First-principles data

At the r2SCAN+rVV10 level, the reaction Ta-O + NH3 → Ta-NH2 + H-O of one molecule with one Ta-O bond in amorphous Ta2O5 (at one 2.02 Å bond picked as typical, with the attacked Ta bonded to 6 O, and the leaving O to 2 Ta at an angle of 167° to the bond, at the transition state) (remark: a learned potential made the glass; other bonds change too; the attacked bond doesn't fully break; a higher saddle may lie on the way) shows a Bader charge on the attacked Ta atom of 2.95 e, a Bader effective charge of the departing O atom of -1.27 e, a net Bader charge on the reacting molecule's N of -1.35 e and a transferred-H Bader charge of 0.65 e.